Simulation summary

B-Nb2O5 (space group C2/c), Br on O's site, on the 4e site with 2 Nb neighbours at a mean 1.93 Å
functional: r2SCAN meta-GGA
distance from the Br atom to its nearest neighbour, O (charge +7): 1.72 Å
displacement of the Br atom from the lattice site (charge +7): 2.01 Å
distance from the Br atom to its nearest neighbour, Nb (charge +1): 2.52 Å
displacement of the Br atom from the lattice site (charge +1): 0.53 Å
distance from the Br atom to its nearest neighbour, Nb (charge 0): 2.51 Å
displacement of the Br atom from the lattice site (charge 0): 0.59 Å